crystal; system; theory; remark; core-level O 1s binding energy (from the vacuum level of the adsorbate-free surface, calibrated to one measured line) [eV]; core-level O 1s binding-energy shift (relative to the substrate's own line) [eV]; initial-state part of the O 1s shift (relative to the substrate's own line) [eV]; final-state (screening) part of the O 1s shift (relative to the substrate's own line) [eV]
SiO2(101) (α-cristobalite, single SiOH: 4.9 nm⁻²); "surface O atom (bonded to Si, and to Hf of the adsorbate; 0.2 Å above the adsorbate-free surface's top heavy atom) beside the adsorbed product of the step O-H* + Hf(MeCp)2Me(OMe) → O-Hf(MeCp)2(OMe)* + CH4, at a coverage of 0.61/nm²"; r²SCAN ΔSCF on r²SCAN+rVV10 geometries; "its lab check passed, but had no case like this; the product may have lower forms"; 536.42; -1.55; -0.79; -0.76
hydroxylated (-111) surface of monoclinic HfO2 with 2.3 terminal and 2.3 bridging OH groups per nm²; "surface O atom (bonded to 3 Hf, and to Ta of the adsorbate; 1.0 Å below the adsorbate-free surface's top heavy atom) beside the adsorbed product of the step O-H* + TaCl5 → O-TaCl4* + HCl, at a coverage of 0.76/nm²"; r²SCAN ΔSCF on r²SCAN+rVV10 geometries; "its lab check passed, but had no case like this; the product may have lower forms"; 535.51; 0.30; 0.41; -0.11